With r²SCAN, we obtain for an In atom (bonded to 5 O; to 6 O without the defect; 2.82 Å from the defect) at interstitial H (charge +1; as a hydroxyl; nearest metals In at 2.6 Å, Zn at 2.6 Å, In at 2.7 Å, In at 2.8 Å and Ga at 3.2 Å) in amorphous In-Ga-Zn oxide (In:Ga:Zn = 4:1:1) (remark: not checked against measurements; a learned potential made the glass; without the cell's charged background, about 0.2 eV higher per unit of positive charge; with the core hole its sign may differ) an initial-state In 1s binding-energy shift (relative to its element's mean in the defect-free film) of 0.40 eV and an initial-state In 1s binding-energy shift (relative to the same atom without the defect) of 0.07 eV.

Calculations on an In atom (neighbours O at 2.09, 2.14, 2.19, 2.19, 2.29 and 2.32 Å; nearest metal Zn at 2.93 Å) in amorphous InGaZnO4 (cooled at 3 K/ps) (defect-free, quenched sample 5) with r²SCAN (remark: not checked against measurements; a learned potential made the glass) yield an initial-state In 1s binding-energy shift (relative to its element's mean in the defect-free film) of -0.05 eV.

With r²SCAN, we obtain for an In atom (bonded to 5 O; 3.35 Å from the defect) at an O vacancy holding one H (charge -1; as H on metal; the missing O was bonded to 1 In, 1 Ga and 1 Zn; nearest metals Ga at 2.1 Å, Zn at 2.3 Å, Zn at 3.1 Å, In at 3.4 Å and Zn at 3.5 Å) in amorphous In-Ga-Zn oxide (In:Ga:Zn = 1:3:6) (remark: not checked against measurements; a learned potential made the glass; it may ionize in a larger cell; metals trap two of the electrons, and in HSE06 such forms are almost never as stable as charge +1; without the cell's charged background, about 0.2 eV higher per unit of positive charge; with the core hole its sign may differ) an initial-state In 1s binding-energy shift (relative to its element's mean in the defect-free film) of -0.27 eV and an initial-state In 1s binding-energy shift (relative to the same atom without the defect) of -0.05 eV.

With r²SCAN, we obtain for an In atom (bonded to 5 O; 3.55 Å from the defect) at an O vacancy holding one H (charge +1; as H on metal; the missing O was bonded to 2 In and 2 Zn; nearest metals Zn at 1.9 Å, In at 2.1 Å, In at 2.9 Å, Zn at 3.1 Å and Ga at 3.1 Å) in amorphous In-Ga-Zn-O (In:Ga:Zn = 3:1:2) (remark: not checked against measurements; a learned potential made the glass; without the cell's charged background, about 0.2 eV higher per unit of positive charge; with the core hole its sign may differ) an initial-state In 1s binding-energy shift (relative to its element's mean in the defect-free film) of -0.24 eV and an initial-state In 1s binding-energy shift (relative to the same atom without the defect) of -0.22 eV.

Calculations on an In atom (bonded to 6 O; 2.84 Å from the defect) at interstitial H (charge -1; as H on metal; nearest metals In at 1.9 Å, In at 1.9 Å, In at 2.8 Å, In at 3.0 Å and In at 3.3 Å) in a-In-Ga-O (cation ratio In:Ga = 2:1) with r²SCAN (remark: not checked against measurements; a learned potential made the glass; usually not the lowest form at this charge; includes a lasting rearrangement of the glass; without the cell's charged background, about 0.2 eV higher per unit of positive charge; with the core hole its sign may differ) yield an initial-state In 1s binding-energy shift (relative to its element's mean in the defect-free film) of 0.29 eV and an initial-state In 1s binding-energy shift (relative to the same atom without the defect) of 0.07 eV.

With r²SCAN, we obtain for an In atom (bonded to 5 O; to 4 O without the defect; 2.64 Å from the defect) at interstitial H (charge -1; as a hydroxyl; nearest metals In at 2.6 Å, In at 2.7 Å, In at 2.8 Å, In at 2.8 Å and In at 3.1 Å) in non-crystalline In₂O₃ (remark: not checked against measurements; a learned potential made the glass; it may ionize in a larger cell; metals trap two of the electrons, and in HSE06 such forms are almost never as stable as charge +1; includes a lasting rearrangement of the glass; without the cell's charged background, about 0.2 eV higher per unit of positive charge; with the core hole its sign may differ) an initial-state In 1s binding-energy shift (relative to its element's mean in the defect-free film) of 0.02 eV and an initial-state In 1s binding-energy shift (relative to the same atom without the defect) of -0.32 eV.

Calculations on an In atom (with a share of the trapped electrons; neighbours O at 2.11, 2.23, 2.25 and 2.27 Å; nearest metal In at 2.83 Å; 3.62 Å from the defect) at interstitial H (charge -1; as a hydroxyl; nearest metals Ga at 2.4 Å, In at 2.8 Å, In at 3.0 Å, In at 3.1 Å and In at 3.1 Å) in amorphous In-Ga-Zn-O (In:Ga:Zn = 10:1:1) with r²SCAN (remark: not checked against measurements; a learned potential made the glass; metals trap two of the electrons, and in HSE06 such forms are almost never as stable as charge +1; includes a lasting rearrangement of the glass; without the cell's charged background, about 0.2 eV higher per unit of positive charge; with the core hole its sign may differ) yield an initial-state In 1s binding-energy shift (relative to its element's mean in the defect-free film) of 0.44 eV and an initial-state In 1s binding-energy shift (relative to the same atom without the defect) of 0.31 eV.

Calculations on an In atom (bonded to 5 O and 1 H; to 5 O without the defect; 1.94 Å from the defect) at interstitial H (charge -1; as H on metal; nearest metals Zn at 1.7 Å, In at 1.9 Å, Zn at 2.5 Å, Ga at 3.0 Å and In at 3.1 Å) in amorphous In-Ga-Zn-O (In:Ga:Zn = 3:1:1) with r²SCAN (remark: not checked against measurements; a learned potential made the glass; usually not the lowest form at this charge; without the cell's charged background, about 0.2 eV higher per unit of positive charge; with the core hole its sign may differ) yield an initial-state In 1s binding-energy shift (relative to its element's mean in the defect-free film) of 0.02 eV and an initial-state In 1s binding-energy shift (relative to the same atom without the defect) of -0.36 eV.

With r²SCAN, we obtain for an In atom (bonded to 5 O; 3.13 Å from the defect) at an O vacancy holding two H (charge +2; as one H on metal and a hydroxyl; the missing O was bonded to 3 In and 1 Zn; nearest metals Zn at 1.9 Å, In at 2.2 Å, In at 2.2 Å, In at 2.7 Å and Zn at 3.3 Å) in a-In-Zn-O (cation ratio In:Zn = 1:1) (remark: not checked against measurements; a learned potential made the glass; the structure isn't a minimum in HSE06; without the cell's charged background, about 0.2 eV higher per unit of positive charge; with the core hole its sign may differ) an initial-state In 1s binding-energy shift (relative to its element's mean in the defect-free film) of -0.30 eV and an initial-state In 1s binding-energy shift (relative to the same atom without the defect) of 0.04 eV.

Calculations on an In atom (bonded to 6 O; 2.73 Å from the defect) at interstitial H (charge -1; as a hydroxyl; nearest metals Zn at 2.5 Å, Zn at 2.5 Å, Zn at 2.6 Å, Zn at 2.6 Å and In at 2.7 Å) in a-In-Zn-O (cation ratio In:Zn = 1:2) with r²SCAN (remark: not checked against measurements; a learned potential made the glass; it may ionize in a larger cell; metals trap two of the electrons, and in HSE06 such forms are almost never as stable as charge +1; without the cell's charged background, about 0.2 eV higher per unit of positive charge; with the core hole its sign may differ) yield an initial-state In 1s binding-energy shift (relative to its element's mean in the defect-free film) of -0.30 eV and an initial-state In 1s binding-energy shift (relative to the same atom without the defect) of 0.08 eV.

With r²SCAN, we obtain for an In atom (bonded to 6 O; 3.72 Å from the defect) at interstitial H (charge -1; as H on metal; nearest metals Ga at 1.5 Å, Ga at 3.0 Å, In at 3.0 Å, Ga at 3.1 Å and Ga at 3.2 Å) in amorphous In-Ga oxide (In:Ga = 3:1) (remark: not checked against measurements; a learned potential made the glass; usually not the lowest form at this charge; without the cell's charged background, about 0.2 eV higher per unit of positive charge; with the core hole its sign may differ) an initial-state In 1s binding-energy shift (relative to its element's mean in the defect-free film) of 0.14 eV and an initial-state In 1s binding-energy shift (relative to the same atom without the defect) of -0.12 eV.

Calculations on an In atom (bonded to 5 O; 3.41 Å from the defect) at an O vacancy (charge +2; the missing O was bonded to 2 In and 1 Ga; nearest metals Ga at 2.2 Å, In at 2.5 Å, In at 2.6 Å, Ga at 3.1 Å and In at 3.4 Å) in amorphous In-Ga-Zn-O (In:Ga:Zn = 1:4:1) with r²SCAN (remark: not checked against measurements; a learned potential made the glass; without the cell's charged background, about 0.2 eV higher per unit of positive charge; with the core hole its sign may differ) yield an initial-state In 1s binding-energy shift (relative to its element's mean in the defect-free film) of 0.45 eV and an initial-state In 1s binding-energy shift (relative to the same atom without the defect) of 0.09 eV.

With r²SCAN, we obtain for an In atom (with a share of the trapped electrons; neighbours O at 2.06, 2.14, 2.20 and 2.28 Å; nearest metal In at 2.74 Å; 3.97 Å from the defect) at interstitial H (charge -1; as a hydroxyl; nearest metals In at 2.6 Å, Ga at 2.7 Å, In at 2.8 Å, In at 2.9 Å and In at 2.9 Å) in amorphous In-Ga-Zn-O (In:Ga:Zn = 2:2:1) (remark: not checked against measurements; a learned potential made the glass; the structure isn't a minimum in HSE06; metals trap two of the electrons, and in HSE06 such forms are almost never as stable as charge +1; includes a lasting rearrangement of the glass; without the cell's charged background, about 0.2 eV higher per unit of positive charge; with the core hole its sign may differ) an initial-state In 1s binding-energy shift (relative to its element's mean in the defect-free film) of 0.15 eV and an initial-state In 1s binding-energy shift (relative to the same atom without the defect) of 0.25 eV.

With r²SCAN, we obtain for an In atom (bonded to 4 O; to 5 O without the defect; 2.16 Å from the defect) at an O vacancy holding two H (charge +2; as one H on metal and a hydroxyl; the missing O was bonded to 3 In and 1 Zn; nearest metals Zn at 2.1 Å, In at 2.1 Å, In at 2.2 Å, In at 2.7 Å and Zn at 2.8 Å) in a-In-Zn-O (cation ratio In:Zn = 1:3) (remark: not checked against measurements; a learned potential made the glass; without the cell's charged background, about 0.2 eV higher per unit of positive charge; with the core hole its sign may differ) an initial-state In 1s binding-energy shift (relative to its element's mean in the defect-free film) of 0.40 eV and an initial-state In 1s binding-energy shift (relative to the same atom without the defect) of 0.23 eV.

Calculations on an In atom (bonded to 6 O; 3.87 Å from the defect) at interstitial H (charge -1; as H on metal; nearest metals Ga at 1.6 Å, In at 2.5 Å, Ga at 3.0 Å, Ga at 3.2 Å and Ga at 3.5 Å) in a-In-Ga-O (cation ratio In:Ga = 1:5) with r²SCAN (remark: not checked against measurements; a learned potential made the glass; usually not the lowest form at this charge; without the cell's charged background, about 0.2 eV higher per unit of positive charge; with the core hole its sign may differ) yield an initial-state In 1s binding-energy shift (relative to its element's mean in the defect-free film) of 0.08 eV and an initial-state In 1s binding-energy shift (relative to the same atom without the defect) of -0.03 eV.

With r²SCAN, we obtain for an In atom (bonded to 5 O; 2.15 Å from the defect) at an O vacancy (charge +2; the missing O was bonded to 2 In, 1 Ga and 1 Zn; nearest metals In at 2.1 Å, Zn at 2.4 Å, Ga at 2.4 Å, In at 2.7 Å and In at 3.5 Å) in amorphous In-Ga-Zn-O (In:Ga:Zn = 2:1:1) (remark: not checked against measurements; a learned potential made the glass; the structure isn't a minimum in HSE06; without the cell's charged background, about 0.2 eV higher per unit of positive charge; with the core hole its sign may differ) an initial-state In 1s binding-energy shift (relative to its element's mean in the defect-free film) of 0.36 eV and an initial-state In 1s binding-energy shift (relative to the same atom without the defect) of 0.26 eV.

With r²SCAN, we obtain for an In atom (neighbours O at 2.02, 2.07, 2.17, 2.22, 2.35 and 2.49 Å; nearest metal In at 3.09 Å; 2.64 Å from the defect) at interstitial H (charge +1; as a hydroxyl; nearest metals Ga at 2.4 Å, In at 2.6 Å, In at 2.9 Å, In at 2.9 Å and In at 3.1 Å) in amorphous In-Ga-Zn-O (In:Ga:Zn = 3:2:1) (remark: not checked against measurements; a learned potential made the glass; includes a lasting rearrangement of the glass; without the cell's charged background, about 0.2 eV higher per unit of positive charge; with the core hole its sign may differ) an initial-state In 1s binding-energy shift (relative to its element's mean in the defect-free film) of 0.25 eV and an initial-state In 1s binding-energy shift (relative to the same atom without the defect) of 0.51 eV.

With r²SCAN, we obtain for an In atom (bonded to 5 O; 3.51 Å from the defect) at an O vacancy (charge +2; the missing O was bonded to 3 In; nearest metals In at 2.1 Å, In at 2.6 Å, In at 3.4 Å, In at 3.5 Å and In at 3.5 Å) in amorphous In-Zn oxide (In:Zn = 2:1) (remark: not checked against measurements; a learned potential made the glass; without the cell's charged background, about 0.2 eV higher per unit of positive charge; with the core hole its sign may differ) an initial-state In 1s binding-energy shift (relative to its element's mean in the defect-free film) of 0.31 eV and an initial-state In 1s binding-energy shift (relative to the same atom without the defect) of 0.00 eV.

With r²SCAN, we obtain for an In atom (bonded to 6 O; 3.72 Å from the defect) at interstitial H (charge -1; as H on metal; nearest metals In at 1.9 Å, In at 1.9 Å, In at 2.5 Å, In at 2.8 Å and Zn at 3.3 Å) in amorphous In-Ga-Zn oxide (In:Ga:Zn = 5:1:3) (remark: not checked against measurements; a learned potential made the glass; usually not the lowest form at this charge; without the cell's charged background, about 0.2 eV higher per unit of positive charge; with the core hole its sign may differ) an initial-state In 1s binding-energy shift (relative to its element's mean in the defect-free film) of 0.04 eV and an initial-state In 1s binding-energy shift (relative to the same atom without the defect) of -0.17 eV.

With r²SCAN, we obtain for an In atom (bonded to 5 O; to 6 O without the defect; 2.29 Å from the defect) at an O vacancy (charge +2; the missing O was bonded to 3 In and 1 Zn; nearest metals In at 2.1 Å, Zn at 2.1 Å, In at 2.3 Å, In at 2.7 Å and In at 3.3 Å) in amorphous In-Ga-Zn oxide (In:Ga:Zn = 2:1:2) (remark: not checked against measurements; a learned potential made the glass; without the cell's charged background, about 0.2 eV higher per unit of positive charge; with the core hole its sign may differ) an initial-state In 1s binding-energy shift (relative to its element's mean in the defect-free film) of -0.05 eV and an initial-state In 1s binding-energy shift (relative to the same atom without the defect) of 0.46 eV.

With r²SCAN, we obtain for an In atom (bonded to 5 O; 3.47 Å from the defect) at an O vacancy holding one H (charge -1; as H on metal; the missing O was bonded to 2 In and 1 Ga; nearest metals Ga at 1.8 Å, In at 2.2 Å, In at 2.2 Å, Ga at 3.4 Å and In at 3.5 Å) in amorphous In-Ga-Zn-O (In:Ga:Zn = 2:3:1) (remark: not checked against measurements; a learned potential made the glass; it may ionize in a larger cell; metals trap two of the electrons, and in HSE06 such forms are almost never as stable as charge +1; includes a lasting rearrangement of the glass; without the cell's charged background, about 0.2 eV higher per unit of positive charge; with the core hole its sign may differ) an initial-state In 1s binding-energy shift (relative to its element's mean in the defect-free film) of 0.45 eV and an initial-state In 1s binding-energy shift (relative to the same atom without the defect) of 0.38 eV.

With r²SCAN, we obtain for an In atom (bonded to 6 O; 3.59 Å from the defect) at an O vacancy holding one H (charge -1; as H on metal; the missing O was bonded to 1 Ga and 2 Zn; nearest metals Zn at 1.6 Å, Zn at 1.7 Å, Zn at 2.1 Å, Zn at 2.2 Å and Zn at 3.3 Å) in amorphous In-Ga-Zn oxide (In:Ga:Zn = 1:1:4) (remark: not checked against measurements; a learned potential made the glass; it may ionize in a larger cell; metals trap two of the electrons, and in HSE06 such forms are almost never as stable as charge +1; includes a lasting rearrangement of the glass; without the cell's charged background, about 0.2 eV higher per unit of positive charge; with the core hole its sign may differ) an initial-state In 1s binding-energy shift (relative to its element's mean in the defect-free film) of -0.51 eV and an initial-state In 1s binding-energy shift (relative to the same atom without the defect) of 0.08 eV.

Calculations on an In atom (with a share of the trapped electrons; neighbours O at 2.08, 2.15, 2.24 and 2.64 Å; nearest metal Ga at 2.57 Å; 3.81 Å from the defect) at interstitial H (charge -1; as a hydroxyl; nearest metals Zn at 2.4 Å, Zn at 2.5 Å, Zn at 2.8 Å, In at 2.9 Å and Ga at 2.9 Å) in amorphous In-Ga-Zn-O (In:Ga:Zn = 1:3:2) with r²SCAN (remark: not checked against measurements; a learned potential made the glass; metals trap two of the electrons, and in HSE06 such forms are almost never as stable as charge +1; without the cell's charged background, about 0.2 eV higher per unit of positive charge; with the core hole its sign may differ) yield an initial-state In 1s binding-energy shift (relative to its element's mean in the defect-free film) of 0.18 eV and an initial-state In 1s binding-energy shift (relative to the same atom without the defect) of -0.15 eV.

Calculations on an In atom (bonded to 5 O; to 6 O without the defect; 3.27 Å from the defect) at an O vacancy holding two H (charge +2; as one H on metal and a hydroxyl; the missing O was bonded to 2 In and 1 Ga; nearest metals Ga at 1.7 Å, In at 2.1 Å, Zn at 3.2 Å, In at 3.3 Å and Zn at 3.4 Å) in amorphous In-Ga-Zn-O (In:Ga:Zn = 5:1:6) with r²SCAN (remark: not checked against measurements; a learned potential made the glass; without the cell's charged background, about 0.2 eV higher per unit of positive charge; with the core hole its sign may differ) yield an initial-state In 1s binding-energy shift (relative to its element's mean in the defect-free film) of 0.41 eV and an initial-state In 1s binding-energy shift (relative to the same atom without the defect) of -0.12 eV.